First-principles data

r2SCAN meta-GGA gives Hf substituting for V in Ni3V2O8 [Cmce] (1 in 4) a lattice constant a of 5.882 Å, a lattice constant b of 11.49 Å, a lattice constant c of 8.291 Å, a mean distance from the doped site to its 4 nearest neighbours of 1.956 Å and a change in volume per atom of 2.301 %.
MACE-MPA-0 (machine-learned potential) predicts that a (100)-oriented IrIn2O6 surface [Pnnm] (film thickness 10.0 Å) has a surface energy of 0.57 J/m2.
PET-MAD-S 1.6 (machine-learned potential) gives In substituting for Si (site 3 of 5) in Ta3Si5C8 [Pm] (1 in 10) a substitution energy of 1.82 eV.
HSE06 hybrid DFT predicts that a slab cut parallel to the (10-10) plane of Mo2GaC (thickness ≈ 8 Å, Al substituted for the outermost Ga) has a density of states within about 0.2 eV of the Fermi level of 0.536 states/eV per atom.
r²SCAN+SOC predicts that Y2PdGe [P2_1/m] has a density of states within about 0.2 eV of the Fermi level of 0.259 states/eV per atom.
HSE06 hybrid DFT predicts that Mn substituting for Cr in Hf2CrN3 [P-3m1] (1 in 8) has a net spin moment of the cell of 20.12 μB and a largest spin moment on one atom of 4.198 μB.
MACE-MPA-0 (machine-learned potential) predicts that Y3AuZn2Ga3 [P-62m] has a shear modulus (Hill average) of 39.61 GPa, a Young's modulus (Hill average) of 101.9 GPa, an elastic constant C11 of 121.0 GPa, an elastic constant C12 of 51.49 GPa, an elastic constant C13 of 62.23 GPa and an elastic constant C33 of 123.8 GPa.
DFT-LDA predicts that a (100)-oriented SrSn2Te3 surface [Immm] (film thickness 9.1 Å) has an ionization energy of 4.42 eV.
PET-OMAD-S (machine-learned potential) gives HfTi2Cu4Si4 [Imm2] an energy of formation of -0.52 eV/atom.
HSE06 hybrid DFT predicts that a (100)-oriented Sr2MnO3Cl surface [P4/nmm] (film thickness 3.9 Å) (remark: doubtful: the result may have an error that comes from the set-up or the analysis) has a largest spin moment on one atom of 3.370 μB.
HSE06 hybrid DFT gives the (10-11) surface of Au3SnBi3 [R-3] (13.6 Å film) a calculated band gap of 0.00 eV.
HSE03 gives ordered Zr0.5Ti0.5PdCuAl [P-4m2] a density of states within about 0.4 eV of the Fermi level of 0.361 states/eV per atom.